First-principles data

a Ga dangling bond (backed by two As and one O) near the interface of Al2O3 on Ga-terminated GaAs(001) (0.8 Å into the GaAs from interface 1, the upper cation-terminated (001) face of GaAs against Al2O3, total charge +1, reaction: Ga-H → bare Ga + H in a nearby bond) was studied in HSE (remark: one path at one site in one model; the bonds that change differ from those named; the products have a lower arrangement; not checked against measurements), where its energy of the final state relative to the neutral passivated site alone and a hole at the valence edge of GaAs equals 1.10 eV.